CsSrAs (Pnma) was studied in HSE, where its calculated E_gap equals 2.23 eV.